Simulation summary

Formula	Space group	Case	Functional	Near-Fermi-level density of states (DOS, window half-width ≈ 0.4 eV) [states/eV per atom]
Mg₃Y₃PtCuZn	#143	V_Y⁰ defect, 27-atom supercell	r2SCAN+SOC	0.722